DFT results

We ran r2SCAN with the gap of G0W0 from r2SCAN, with independent particles on Tl2Ta3NbO11 [C2/c] (gap: G0W0, wavelength: 532, pitch: 239, height: 266) and found that its film's refractive index n at 532 nm is 2.50 and its film's extinction coefficient k at 532 nm is 0.00.